{"compound": "rearranged amorphous Si3N4 with NH2 and NH groups", "system": "one impact of a neutral 25 eV Ar atom, incident along the normal, aimed at a point 0.1 Å from the middle of the widest gap between the top atoms, on a line that passes 1.87 Å from H 2.1 Å below the top and 0.54 Å from N 3.1 Å below the top, slab at 0 K", "method": "r2SCAN molecular dynamics", "remark": "not checked against measurements; one trajectory, not a mean; a learned potential made the glass", "θ_out of reflected Ar w.r.t. the surface normal [°]": 33, "change in flight direction of the Ar projectile on reflection [°]": 147}
{"compound": "amorphous Ga-Zn oxide (Ga:Zn = 1:1)", "system": "O atom (bonded to 1 Ga and 2 Zn; 2.81 Å from the defect) at an O vacancy holding one H (charge +1; as H on metal; the missing O was bonded to 3 Ga; nearest metals Ga at 1.7 Å, Ga at 2.0 Å, Ga at 2.7 Å, Zn at 3.2 Å and Zn at 3.2 Å)", "method": "DFT (r2SCAN)", "remark": "not checked against measurements; a learned potential made the glass; without the cell's charged background, about 0.2 eV higher per unit of positive charge; with the core hole its sign may differ", "initial-state ΔBE(O 1s) vs. the O mean in the defect-free film [eV]": -0.25, "initial-state O 1s core-level binding energy shift relative to the same atom in the defect-free structure [eV]": 0.09}
{"compound": "copper dialuminide", "space_group": "I4/mcm, no. 140", "system": "anti-site disordering, long-range atomic order -0.01, ordered limit 1, random limit 0", "method": "DFT-PBEsol", "remark": "the lattice partly rebuilt itself on relaxing; a cell changed shape, which a film might not allow", "typical d_NN(Cu–Cu) [Å]": 2.51, "typical distance d(Cu–Al) to the closest Al atom [Å]": 2.47, "typical d_NN(Al–Al) [Å]": 2.68}
{"compound": "amorphous 4:1:1 indium-gallium-zinc oxide", "system": "O atom (neighbours Ga at 1.85 Å (which has 4 O), In at 2.16 Å (6 O), In at 2.16 Å (5 O); 2.09 Å from the defect) at an O vacancy (charge +2; the missing O was bonded to 2 In and 1 Ga; nearest metals In at 2.1 Å, In at 2.2 Å, Ga at 2.2 Å, In at 3.2 Å and In at 3.9 Å)", "method": "LAK on r2SCAN geometries", "remark": "such values missed their lab check; a learned potential made the glass", "electric quadrupole coupling constant C_Q of the O-17 nucleus [MHz]": 4.16, "electric field gradient asymmetry parameter": 0.41}
{"compound": "Zr5Sn3N", "space_group": "P63/mcm", "system": "r2SCAN structure", "method": "PBEsol + Boltzmann transport with a constant mean free path", "remark": "the same calculation in r2SCAN missed its lab check", "effective carrier density derived from the magnitude of the averaged Hall coefficient at 295 K [×10²² cm⁻³]": 1.15, "μ_Hall/ℓ (T = 295 K, MFP ℓ in nm) [cm² V⁻¹ s⁻¹]": 2.17}
{"compound": "silicon-doped InAs (F-43m) with a dopant concentration of 6.6×10²⁰ atoms/cm³ (3.7% of the indium replaced)", "system": "periodic dopant array, charge state q = 0, cell fixed to the undoped r2SCAN+rVV10 lattice, no SOC", "method": "TASK on r2SCAN geometries", "remark": "the same calculation in HSE06 missed its lab check; the Fermi level is uncertain; the sampled k-points may miss some valleys", "Fermi level with the valence band maximum set to zero [eV]": 1.832, "absorption-edge blueshift [eV]": 1.296}
{"compound": "o-hafnia", "space_group": "Pca21, no. 29", "system": "interstitial boron atom", "method": "r2SCAN with HSE06 band edges", "remark": "a lower state may be missing", "0–0 transition energy for hole capture starting from charge state +1 [eV]": 3.79, "d_FC (hole capture, initial charge state +1) [eV]": 1.51, "average phonon energy for hole capture in charge state +1 [meV]": 85, "classical nonradiative hole-trapping barrier (defect charge +1 before capture) [eV]": 0.87, "PL FWHM (300 K, hole capture, initial charge +1) [eV]": 0.88}
{"compound": "O vacancy near the interface of SiO2 on Si3N4", "system": "2.6 Å from interface 2 in a-SiO2, coordinated by 2 Si, E_F at the a-Si3N4 VBM, chemical potential referenced to O2 molecules", "method": "HISS", "remark": "one site in one model; not converged with the cell's size; not checked against measurements", "formation energy (q = +2) [eV]": 2.79}
{"compound": "amorphous In-Ga-Zn oxide (In:Ga:Zn = 1:3:2)", "system": "nearest metal to an H on metal at an O vacancy holding one H (charge -1; with two electrons trapped on metals)", "method": "LAK ΔSCF on r2SCAN geometries", "remark": "not checked against measurements; a learned potential made the glass; without the cell's charged background, about 0.2 eV higher per unit of positive charge; some sites may ionize in a larger cell; some sites include a lasting rearrangement of the glass; most sites are probably less stable than at charge +1", "average Ga 2p chemical shift at 10 gallium sites from the mean gallium binding energy in the defect-free film [eV]": -0.16, "Ga 2p XPS binding-energy shift from the element's average in the defect-free film (lowest of 10 sites occupied by Ga) [eV]": -0.50, "Ga 2p binding energy minus its mean over Ga atoms in the defect-free film, highest of 10 sites where the atom in question is Ga [eV]": 0.10, "mean core-level binding-energy shift ΔE_B of Ga 2p (7 sites bonded to 3 O and 1 H, zero at the Ga average of the defect-free film) [eV]": -0.22, "mean core-level binding-energy shift ΔE_B of Ga 2p (3 sites bonded to 4 O and 1 H, zero at the Ga average of the defect-free film) [eV]": -0.02}
{"compound": "clean W(110)", "system": "reaction HfCp(NMe2)3 → C11H22HfN3* + H* (by C-H scission; HfCp(NMe2)3 = (cyclopentadienyl)tris(dimethylamido)hafnium) at a full inhibitor layer of CF3COOH (bound by CF3COOH → C2OF3* + O* + ½ H2; 3.4 per nm²), 10 Pa gas pressure, 1.48 nm² cell", "method": "transition-state theory on r2SCAN+rVV10", "remark": "not checked against measurements; a product has no bond to the surface, and might desorb; assumes that the H is carried off; the adsorbed precursor is ionized, so this holds only at about one per cell; with estimated vibrations", "log10 of the net turnover frequency in s⁻¹ at 150 °C, neglecting competing reactions": 4.1, "log10 of the net turnover frequency in s⁻¹ at 250 °C, neglecting competing reactions": 4.1, "log10 of the net turnover frequency in s⁻¹ at 350 °C, neglecting competing reactions": 4.0}
{"compound": "amorphous InGaZnO4 (cooled at 3 K/ps)", "system": "O atom (bonded to 2 In and 1 Zn; 1.92 Å from the defect) at interstitial H (charge +1; as a hydroxyl; nearest metals Zn at 2.3 Å, In at 2.7 Å, In at 2.7 Å, In at 2.8 Å and Zn at 3.0 Å)", "method": "HSE06 on r2SCAN geometries", "remark": "such values missed their lab check; a learned potential made the glass", "electric quadrupole coupling constant C_Q of the O-17 nucleus [MHz]": 4.82}
{"compound": "interstitial H atom in the vicinity of the a-HfO2/a-InGa3Zn2O8 interface", "system": "distance to interface 1 = 1.4 Å, in a-InGa3Zn2O8, CN(O) = 1 at q = +1, CN(In) = 1 and CN(Zn) = 1 at q = -1", "method": "HISS", "remark": "one site in one model; one charge is only metastable; the same calculation in HSE06 missed its lab check", "+1/0 CTL referenced to the VBM of amorphous InGa3Zn2O8 [eV]": 6.54}
{"compound": "V_O with added N near the a-SiO2/a-InGaZnO4 interface", "system": "0.8 Å from interface 1 on the amorphous InGaZnO4 side", "method": "hybrid DFT (HSE06)", "remark": "one site in one model; the glass itself may hold the carrier; the passivant doesn't stay bonded at the defect; includes a wider rearrangement of the stack; an unsure charge correction; its depth differs with its charge; this method missed its lab check", "+4/+3 CTL referenced to the VBM of amorphous InGaZnO4 [eV]": 1.95}
{"compound": "the reaction TiBr* + H* → Ti* + HBr* on Si-terminated TiSi(210) (axes b < c < a)", "method": "RPBE//rev-vdW-DF2", "remark": "no saddle, and the path may rise further", "barrier along the proposed path, relative to the separately adsorbed reactants [eV]": 2.35}
{"compound": "perovskite SrTiO3 with 1 Ta for Ti and 1 N for O in 4 formula units", "system": "lowest arrangement found, stress-free, space group P4, pseudocubic axes a ≤ b ≤ c", "method": "DFT (LDA)", "remark": "not checked against measurements; the cell is polar, so this may be a frozen ferroelectric's response; omits the quantum motion that keeps real SrTiO3 non-polar; includes local shifts around the defects", "ionic polarization calculated from formal charges [μC cm⁻²]": 6.4}
{"compound": "zinc blende AlN doped with 16.7% Gd on the cation sites", "system": "zero stress, one Al40Gd8N48 special quasirandom structure (SQS)", "method": "r2SCAN+rVV10", "remark": "not checked against measurements", "a-axis lattice parameter [Å]": 4.519}
{"compound": "two-atom system of uncharged Sc and Pt in free space", "system": "lowest electronic state found, relative to the separated-atom limit", "method": "scalar-relativistic LDA", "remark": "not checked against measurements", "E_int at R = 0.3 Å [eV]": 9230.6, "E_int at R = 0.35 Å [eV]": 6181.7, "E_int at R = 0.4 Å [eV]": 4241.9, "E_int at R = 0.45 Å [eV]": 2981.4, "E_int at R = 0.5 Å [eV]": 2151.7, "E_int at R = 0.6 Å [eV]": 1193.1}
{"compound": "3-layer stack of MoSi2N4 in AbBcBbA BcCaCcB AbBcBbA stacking", "system": "stacking listed bottom to top, anions in uppercase", "method": "rev-vdW-DF2", "remark": "not checked against measurements", "separation of the closest atomic planes of layers 1 and 2 (numbered bottom to top) [Å]": 2.995, "separation of the closest atomic planes of layers 2 and 3 (numbered bottom to top) [Å]": 2.995}
{"compound": "reaction NH3* + I* → NH2* + HI* on IrAl(110)", "method": "non-spin-polarized r2SCAN+rVV10//rev-vdW-DF2", "remark": "the same calculation in rev-vdW-DF2 missed its lab check; these minima needn't be the lowest", "forward energy barrier measured from the nearest reactant-side minimum along the reaction path [eV]": 1.756, "barrier of the reverse reaction from the nearest minimum on the product side of the transition state [eV]": 0.106}
{"compound": "MnP-type tungsten phosphide", "space_group": "Pnma, no. 62", "method": "r2SCAN+rVV10//rev-vdW-DF2", "remark": "not checked against measurements", "harmonic formation enthalpy at 298 K relative to solid W and black P [eV atom⁻¹]": -0.404}
{"compound": "calcium fluoride", "space_group": "Fm-3m, no. 225", "system": "missing fluorine atom, ground-state configuration in each charge state", "method": "DD-r2SCAN", "remark": "not checked against measurements", "V_rel (q = -1, E_F = VBM) [Å3]": 9.1, "charge-state -1 relaxation volume, Fermi level pinned to the conduction band edge [Å3]": -2.3, "change in formation energy per unit tensile biaxial strain in the (001) plane for charge state -1 with the Fermi level at the valence band maximum [meV/%]": -77, "strain coefficient of the formation energy for uniaxial stress along [110], tension positive, charge state q = -1, E_F = VBM [meV/%]": -21}
{"compound": "clean Si(001)-2×1", "system": "band of the twist of SiH2 bonded to Cl and Si (one mode per cell) at the reacting site after the step SiH3Cl(g) → SiH2Cl* + H* (at the two atoms of one dimer (bare Si and bare Si)), 2.4 nm² cell", "method": "DFT-PBEsol", "remark": "the product may have lower forms", "band position (harmonic approximation) [cm-1]": 642}
{"compound": "cleavage of iodine from surface-bound SiF3I, with SiF3 and I both staying adsorbed, on C54-TiSi2(111) terminated by silicon", "method": "harmonic transition-state theory on RPBE//rev-vdW-DF2", "remark": "the reactant is unbound in this method, so this means little", "log10 k_fwd (s⁻¹) at 200 °C": 7.5, "log10 k_fwd (s⁻¹) at 300 °C": 8.4, "log10 k_fwd (s⁻¹) at 400 °C": 9.0}
{"compound": "clean Ir(111)", "system": "etch step HF(g) → F (on 1 Ir) + H (on 1 Ir) (HF breaking its H-F bond), 1.02 nm² supercell", "method": "RPBE//r2SCAN+rVV10", "remark": "not checked against measurements", "E(TS) − E(adsorbed state) [eV]": 0.70, "energy of the transition state relative to the isolated reactants [eV]": 0.81, "reverse reaction barrier [eV]": 0.54, "overall energy barrier (largest energy rise from any state to any later state) [eV]": 0.81}
{"compound": "bixbyite indium(III) oxide", "system": "interstitial hydrogen atom, [defect] = 1×10²⁰ cm⁻³, q = +1, ignoring scattering from mobile carriers", "method": "HSE06 (partly with r2SCAN force constants) + T-matrix and Boltzmann transport", "remark": "the same calculation in r2SCAN missed its lab check on dopants that give free carriers; the defect's scattering is probably a little low", "200 K lattice thermal conductivity [W m⁻¹ K⁻¹]": 20.4, "400 K lattice thermal conductivity [W m⁻¹ K⁻¹]": 8.96, "600 K lattice thermal conductivity [W m⁻¹ K⁻¹]": 6.05}
{"compound": "the gas-phase reaction TiH(NMe2)3 → TiH(NMe2)2 + NMe2", "method": "a collision-limit estimate on ωB97M(2)//PBE0-D3(BJ)", "remark": "not checked against measurements", "log10 of an upper bound on the high-pressure rate constant in s⁻¹ at 200 °C": -19.0, "log10 of an upper bound on the high-pressure rate constant in s⁻¹ at 300 °C": -12.2, "log10 of an upper bound on the high-pressure rate constant in s⁻¹ at 400 °C": -7.4}
{"compound": "amorphous 2:3:1 indium-gallium-zinc oxide", "system": "O atom (of a hydroxyl; neighbours Zn at 1.96 Å (which has 4 O), In at 2.20 Å (4 O), In at 2.23 Å (6 O); H at 0.992 Å; 0.99 Å from the defect) at interstitial H (charge -1; as a hydroxyl; nearest metals Zn at 2.5 Å, Ga at 2.6 Å, In at 2.8 Å, In at 2.9 Å and In at 3.0 Å)", "method": "HSE06 on r2SCAN geometries", "remark": "such values missed their lab check; a learned potential made the glass; metals trap two of the electrons, and in HSE06 such forms are almost never as stable as charge +1; includes a lasting rearrangement of the glass", "electric quadrupole coupling constant C_Q of the O-17 nucleus [MHz]": -4.80, "electric field gradient asymmetry parameter": 0.10}
{"compound": "Co", "space_group": "P63/mmc", "system": "cleavage through a sheet of interstitial H in the (0001) plane, 38.25 H per nm² or 2 per primitive cell of the plane, neutral cell, cut between atomic planes 1.98 Å apart", "method": "RPBE on rescaled PBEsol geometries", "remark": "not checked against measurements", "change in rigid work of separation per H atom relative to the pure crystal [eV]": -0.21, "rigid-block cohesive strength estimated at the separation of maximum traction in PBEsol [GPa]": 26.6, "estimated change in peak cohesive stress (σ_max − σ_max,pure)/σ_max,pure at the PBEsol peak-traction opening [%]": -7.6}
{"compound": "gas-phase dissociative ionization e⁻ + Si2H5(NiPr2) → SiH3SiHN(CH(CH3)2)2⁺ + H + 2 e⁻", "system": "parent molecule: (diisopropylamino)disilane", "method": "B2GP-PLYP-D3(BJ)//ωB97X-D3(BJ)", "remark": "not checked against measurements", "thermodynamic threshold (T = 0 K) [eV]": 9.24}
{"compound": "bare Pnma-NiSi(010) (shortest cell edge along b)", "system": "N atom (bonded to 3 F, and to Ni of the surface) of intact adsorbed NF3, at a coverage of 0.89/nm²", "method": "r2SCAN ΔSCF on r2SCAN+rVV10 geometries", "remark": "its lab check passed, but had no case like this; the thin slab distorts; the surface is metastable, as it has a lower form; at best metastable, as a reacted form is lower", "N 1s BE (vs. E_F, one-point calibration to experiment) [eV]": 405.38}
{"compound": "P21/c-phase HfO2 with 12.5% of cation sites La, 6.25% of cation sites Ce and 3.12% of O sites vacant to compensate charge", "system": "zero stress, one Hf26La4Ce2O62 special quasirandom structure (SQS)", "method": "DFT (r2SCAN)", "⟨ε^S⟩, static relative permittivity": 20.8, "lowest principal static dielectric constant at constant strain": 17.8, "middle eigenvalue of the static dielectric tensor at fixed strain": 21.8, "largest principal static ε_r at constant strain": 22.8}
{"compound": "W_S substitution with a neighbouring V_S on the far side of free-standing 1L 2H-WS2", "method": "rev-vdW-DF2", "remark": "not checked against measurements", "E_b (positive if bound) for neutral defects [eV]": 0.43}